Simulation summary

With PBEsol, we obtain for YLuBi₂ intermetallic [P4/mmm, No. 123] (fixed YUBi₂ cell) (remark: without LO-TO splitting) a highest optical phonon frequency at Γ of 152 cm^-1.
With HSE06, we obtain for YPd intermetallic [Cmcm, No. 63] (remark: doubtful: it includes the strain energy of another functional's geometry) an E_f of -1.07 eV per atom. Experimentally, YPd (phase not stated) has a formation enthalpy of -190 kJ/mol (298 K, high temperature calorimetry).
Calculations on the barium iridium oxide Ba₂IrO₄ [I4/mmm, No. 139] with HSE06 yield an E_f of -1.90 eV per atom.
With PBEsol, we obtain for IrRu8 [I4/mmm] an electronic density of states near the Fermi level (within about 0.2 eV) of 1.008 states/eV per atom, a Hill shear modulus of 220.4 GPa, an aggregate Young's modulus Y (VRH) of 546.1 GPa, an elastic stiffness constant C11 of 682.5 GPa, an elastic stiffness constant C12 of 117.1 GPa and an elastic stiffness constant C13 of 246.3 GPa.
With PBEsol, we obtain for the potassium aluminum telluride KAlTe₂ [I4/mcm, No. 140] an E_f of -0.76 eV per atom.
With rigid-ion Morse (force field), we obtain for tetragonal rutile tin(IV) oxide (ε_biax = +3% in the (100) plane, all other strains zero) an energy difference ΔE with respect to the unstrained lattice of 30.86 meV per atom and a mean in-plane normal stress in the tension-positive convention of 12.85 GPa.
Calculations on NbMo₂Pt₂Al₄ intermetallic [C222, No. 21] (at 4 GPa) with r2SCAN yield a V/N of 15.2 Å^3/atom.
With rev-vdW-DF2, we obtain for W6IrRh [Pm-3] a V/N of 15.5 Å^3/atom.
With HSE06, we obtain for MoSiO₂ [P3m1, No. 156] an electronic density of states near the Fermi level (within about 0.2 eV) of 0.235 states/eV per atom and a mean Fermi speed of 7.750 10⁵ m/s.
With r2SCAN, we obtain for MnIrCoSn intermetallic [F4̄3m, No. 216] an electronic density of states near the Fermi level (within about 0.2 eV) of 0.301 states/eV per atom, a mean Fermi speed of 6.161 10⁵ m/s, a spin polarization near the Fermi level of 49.43 %, a Hill shear modulus of 71.15 GPa, an aggregate Young's modulus Y (VRH) of 188.9 GPa and an elastic stiffness constant C11 of 233.4 GPa.
Calculations on the strontium lutetium oxide Sr₂Lu₂O₅ [P4/mmm, No. 123] with vdW-DF2 (remark: doubtful: it includes the strain energy of another functional's geometry) yield an E_f of -3.45 eV per atom.
Calculations on the calcium iridium phosphide CaIrP [Pmc2₁, No. 26] with HSE06 yield a calculated VBM–CBM gap of 0.00 eV.
Calculations on CoPtPd₂ intermetallic [Pmm2, No. 25] with PBEsol yield a mass density of 14.02 g/cm³, a mean nearest-neighbor separation of 2.637 Å, a unit-cell parameter a of 2.695 Å, a b lattice parameter of 3.769 Å, a c of 5.443 Å and a shortest Pt–X distance (X any atom) of 2.608 Å.
With r2SCAN, we obtain for the cobalt nickel silicide CoNiSi₂ [Pmc2₁, No. 26] (ε_biax = +1% in the (001) plane, all other strains zero) a mean nearest-neighbor separation of 2.270 Å, a smallest first-neighbour distance of silicon of 2.256 Å and a distance from silicon to the furthest atom in its first coordination sphere of 2.607 Å.
With PET-OMat-S (machine-learned potential), we obtain for the cobalt platinum germanide CoPt₄Ge₃ [I4/mmm, No. 139] a V/N of 15.5 Å^3/atom.
Calculations on CuAuSn intermetallic [I4/mmm, No. 139] (ε_biax = +3% in the (001) plane, all other strains zero) with HSE12s yield a calculated VBM–CBM gap of 0.00 eV.
Calculations on La3Fe2N6 [I4/mmm] with r2SCAN yield a V/N of 13.6 Å^3/atom.
Calculations on SrHfO₃ (strontium hafnium oxide) [I4/mcm, No. 140] (fixed SrTiO₃ cell) with PBEsol yield a mean nearest-neighbor separation of 2.070 Å and a ⟨dNN⟩ (Hf site, 6-fold coordination) of 1.988 Å.
With HSE06, we obtain for Pb6MoW3O18 [R3] (on the lattice of Ba6MoW3O18) a calculated VBM–CBM gap of 3.61 eV.
Calculations on CuNb₂O₆ (copper(II) niobate) [P4₂/mnm, No. 136] with PBEsol+SOC yield a net magnetic moment μ of 0.11 μB per atom.
Calculations on 2H-TaS2 [P63/mmc] with rVV10 yield an electronic density of states near the Fermi level (within about 0.2 eV) of 0.828 states/eV per atom.
With r2SCAN, we obtain for YSb₂O₄Cl [P4/mmm, No. 123] a conduction-band effective mass of 0.28 m0.
Calculations on ZrAl3-type Pd₃In [I4/mmm, No. 139] (-1% (001) biaxial strain) with vdW-DF2 (remark: doubtful: the average over energy may be far from the value at the Fermi level itself, and can even change the other way) yield an electronic density of states near the Fermi level (within about 0.2 eV) of 0.372 states/eV per atom.
With PBEsol, we obtain for MnFe2Pt2Pd5 [P4/mmm] (on the lattice of MnFe2Pt2Ni5) a calculated VBM–CBM gap of 0.00 eV.
With PBEsol, we obtain for Nb₈Ta intermetallic [I4/mmm, No. 139] an electronic density of states near the Fermi level (within about 0.2 eV) of 1.462 states/eV per atom.
With PBEsol, we obtain for Ag₂HgSiSe₂Te₂ [Cm, No. 8] (50% unlike-species pairs, Cm ordering) an energy per atom referenced to the Fmm2 atomic arrangement of -1.867 meV per atom.
With rVV10, we obtain for TcF₆ (technetium(VI) fluoride) [R3̄, No. 148] (remark: doubtful: a missing or small moment may come from starting with too little spin, or none) an electronic density of states near the Fermi level (within about 0.2 eV) of 1.747 states/eV per atom.
With PBEsol, we obtain for the calcium gold arsenide CaAuAs [P6₃mc, No. 186] a calculated VBM–CBM gap of 0.00 eV.
Calculations on C₁₅H₁₀Se₂ [P1̄, No. 2] with rVV10 yield a V/N of 10.9 Å^3/atom.
Calculations on RaCr2Bi2 [I4/mmm] (at 1.5 GPa) with r2SCAN yield a volumetric change of -3.415 %.
Calculations on CdBeSSe [R3m, No. 160] with r2SCAN yield a conduction-band effective mass of 0.21 m0.
Calculations on the barium gallium oxide Ba₃GaO [Pm3̄m, No. 221] with MACE-MPA-0 (machine-learned potential) (remark: without LO-TO splitting) yield a highest optical phonon frequency at Γ of 116 cm^-1.